Calculated properties

InGaY4As6 (space group Cm) by LDA (remark: doubtful: it includes the strain energy of another functional's geometry) => formation energy from the elements -0.80 eV/atom
Al1 Ba2 Nb1 O6 (space group P4/mmm, no. 123) by r2SCAN+rVV10 => formation energy from the elements -3.25 eV/atom
Ba4 H1 I1 N2 (space group R3̄m, no. 166) by PET-MAD-S 1.6 (machine-learned potential) => formation energy from the elements -1.02 eV/atom
Al1 In2 N5 Sc2 (space group R3̄m, no. 166) by LDA (remark: doubtful: it includes the strain energy of another functional's geometry) => formation energy from the elements -1.18 eV/atom
Ge1 Ru6 Si2 (space group P6̄, no. 174) by HSE06 (remark: doubtful: it includes the strain energy of another functional's geometry) => formation energy from the elements -0.33 eV/atom
Al1 In2 Ti3 (space group P4/mmm, no. 123) by AM05 => formation energy from the elements -0.28 eV/atom
Bi2 Cu1 In8 Ni1 (space group I4/mmm, no. 139) by r2SCAN+rVV10 => formation energy from the elements -0.02 eV/atom
Ag1 Zn2 Zr1 (space group Fm3̄m, no. 225) by PBEsol+SOC => formation energy from the elements -0.21 eV/atom
IrRh3 (space group P-6m2) by r2SCAN => formation energy from the elements 0.04 eV/atom
O6 Sc1 V3 (space group R3, no. 146) by OFR2 (remark: doubtful: it includes the strain energy of another functional's geometry) => formation energy from the elements -2.73 eV/atom
Cu1 O2 Rb5 Te1 (space group P4/mmm, no. 123) by LAK (remark: doubtful: it includes the strain energy of another functional's geometry) => formation energy from the elements -1.24 eV/atom
Ag2 Sn1 Te4 Zn1 (space group I4̄2m, no. 121) by r2SCAN => formation energy from the elements -0.25 eV/atom
C1 Rh1 Ti2 (space group P6₃/mmc, no. 194) by HSE06 (remark: doubtful: it includes the strain energy of another functional's geometry) => formation energy from the elements -0.90 eV/atom
Pd2 Sr1 Zr1 (space group P4/mmm, no. 123) by PET-OMAD-S (machine-learned potential) => formation energy from the elements -0.61 eV/atom
Hf2 Ni1 Pt1 (space group Amm2, no. 38) by SevenNet-0 (machine-learned potential) => formation energy from the elements -0.83 eV/atom
Mo3 Ta2 Ti1 (space group Cmm2, no. 35) by r2SCAN => formation energy from the elements -0.02 eV/atom
Ga4 In1 P5 (space group I4̄m2, no. 119) by PBEsol => formation energy from the elements -0.35 eV/atom
Ga7 N1 P6 (space group I4̄m2, no. 119) by r2SCAN+rVV10 => formation energy from the elements -0.44 eV/atom
KC2N2Br (space group C2/m) by PBEsol => formation energy from the elements 0.10 eV/atom
In2 Ni2 Sr1 (space group I4/mmm, no. 139) by HSE06 => formation energy from the elements -0.19 eV/atom
YScSb2 (space group R-3m) by LDA => formation energy from the elements -1.13 eV/atom
Cu1 N2 V1 (space group R3̄m, no. 166) by HSE06 => formation energy from the elements -0.09 eV/atom
B3 N1 P2 (space group P3m1, no. 156) by HSE06 => formation energy from the elements -0.33 eV/atom
Se1 Te5 Zr3 (space group R3, no. 146) by HSE06+D3(BJ) => formation energy from the elements -1.13 eV/atom
B2 In1 Nb2 (space group Cmmm, no. 65) by r2SCAN => formation energy from the elements -0.46 eV/atom
Ca1 Ir1 La2 (space group R3̄m, no. 166) by r2SCAN => formation energy from the elements -0.48 eV/atom
Pt5AgP (space group P4/mmm) by HSE06 (remark: doubtful: it includes the strain energy of another functional's geometry) => formation energy from the elements -0.30 eV/atom
MoRh2Al (space group I4/mmm) by MACE-MPA-0 (machine-learned potential) => formation energy from the elements -0.43 eV/atom
Fr2KYBr6 (space group Fm-3m) by r2SCAN+SOC => formation energy from the elements -2.22 eV/atom
Br6 In1 Ni1 V1 (space group P312, no. 149) by SevenNet-l3i5 (machine-learned potential) (remark: not the ground state; doubtful: it relaxed to a cell whose proportions differ from the given one's by over 8%) => formation energy from the elements -0.74 eV/atom
Al1 La3 O1 (space group P4/mmm, no. 123) by HSE06 => formation energy from the elements -1.26 eV/atom
C1 N3 Ta1 Zr3 (space group P4mm, no. 99) by HSE06 => formation energy from the elements -1.45 eV/atom